crystal; space group; theory; lowest optical phonon at the zone centre (negative if imaginary) [cm⁻¹]
Cu2RhTi; I4/mmm; MACE-MPA-0 (machine-learned potential); 152.4
AlInTe3; R3m; optB88-vdW; -55.08
InGa3N2As2; P3m1; r2SCAN meta-GGA; 34.68
LaPtBi; P63mc; MACE-MPA-0 (machine-learned potential); 49.55